DFT results

[DD-r²SCANH] Hf3ZrO8 in C2/m, Ti substituting for Hf (site 1 of 2), 1 in 12: calculated widest gap near the Fermi level = 5.443 eV, calculated gap between filled and empty levels = 5.443 eV